cubic BeS(111)A/cubic BAs(111)B heterostructure, fit 4
functional: r2SCAN+rVV10 with dielectric-dependent hybrid r2SCAN band edges
remark: not checked against measurements
conduction band lineup (BeS measured from BAs): 0.67 eV